Crystal; Space group; System; Functional; Remark; Result
Sc7TaW12O48; P1; -; HSE06 hybrid DFT; -; theoretical minimum direct energy gap 0.62 eV
MnZnGeO4; Pnma, No. 62; -; r2SCAN+U+rVV10; -; "largest local moment 4.22 Bohr magnetons; magnetization 0.00 T; energetic preference for ferromagnetism over the lowest-lying alternative ordering -16 meV per magnetic atom"
ordered AgCd0.125Zn1.875BO4; I-4, No. 82; -; r2SCANh; -; net magnetization 0.0 μB/atom
Sc2Ta3Ge4; Pnma; -; r2SCAN meta-GGA; -; net magnetization 0.0 μB/atom
Ti4AlC2; Cmcm; -; r2SCAN meta-GGA; -; net magnetization 0.0 μB/atom
Ce4AgNa4Rb7F24; P1, No. 1; -; r2SCAN+U; -; E_f -3.4 eV per atom
HgNi2Y6; Immm, No. 71; (100) surface plane; r2SCAN meta-GGA; on (100), next to Y; "r2SCAN H2* dissociation barrier 0.10 eV; H2 dissociation TS energy (r2SCAN) -0.08 eV"
Ti2Cr2C3; C2/m; -; r2SCAN meta-GGA; -; theoretical bandgap 0.0 eV
MoMnSeO6; P21212, No. 18; (001) surface plane; r2SCAN+U+rVV10; -; specific surface energy 0.3 J/m²
Co2Fe; P4/mmm, No. 123; (102) surface plane; r2SCAN meta-GGA; -; specific surface energy 2.7 J/m²
K4HfTe4; P42/nmc; -; r2SCAN+rVV10; -; E_f -1.2 eV per atom
Ga3Cu2Y3; Cmcm, No. 63; -; r2SCAN meta-GGA; -; average volume per atom 20 Å3/atom
Ni5HoSi2; Immm, No. 71; -; r2SCAN meta-GGA; -; "density ρ 8.23 g/cm³; signed distance to the hull of all other phases (positive above) 39 meV per atom; electronic density of states at the Fermi level N(E_F) 0.47 per eV per atom"
Ta2CTe2; P-3m1, No. 164; -; vdW-DF-cx; -; theoretical bandgap 0.0 eV
Al2CdAu7; I4/mmm, No. 139; -; r2SCAN meta-GGA; -; "density ρ 14.06 g/cm³; signed distance to the hull of all other phases (positive above) 5 meV per atom; E_coh 3.47 eV per atom; electronic density of states at the Fermi level N(E_F) 0.29 per eV per atom"
Ni5Ce2B4; C2/m, No. 12; -; r2SCAN meta-GGA; -; "largest local moment 0.64 Bohr magnetons; magnetization 0.00 T; absolute value of the spin polarization at E_F 0.00 %; energetic preference for ferromagnetism over the lowest-lying alternative ordering -21 meV per magnetic atom"
nickel hexacyanoplatinate; Fm-3m, No. 225; -; r2SCAN meta-GGA; -; "largest local moment 1.69 Bohr magnetons; magnetization 0.00 T; energetic preference for ferromagnetism over the lowest-lying alternative ordering -2 meV per magnetic atom"
ZrHf2Sb; I-4, No. 82; -; r2SCAN meta-GGA; -; "modulus of elasticity in shear 56 GPa; tensile modulus 145 GPa"
Cd5Te4Se; I-4; neutral Se vacancy; r2SCAN+rVV10; -; change in net magnetic moment per vacancy 0.00 Bohr magnetons
Pd4SiAs; Pnma; (210) surface; r2SCAN meta-GGA; -; vacuum work function 4.9 eV
AlCu2S3; Cc, No. 9; -; HSE06 hybrid DFT; -; theoretical bandgap 0.0 eV
ZrAg2Te3; C2/m, No. 12; -; HSE06 hybrid DFT; -; "theoretical minimum direct energy gap 1.15 eV; theoretical electronic band gap E_g with SOC included 0.85 eV"
GaCo6Mn5; Immm, No. 71; -; r2SCAN meta-GGA; -; E_f -0.1 eV per atom
Zn11Ni2; I-43m, No. 217; (110) surface plane, slab: large; RPBE; relaxed again to a volume 9% larger than its try's; "E_ads(Cl) from RPBE -0.81 eV; OH adsorption energy using the revised PBE functional of Hammer, Hansen and Nørskov -0.11 eV; RPBE-calculated ΔE_ads(Cl) − ΔE_ads(OH) -0.701 eV"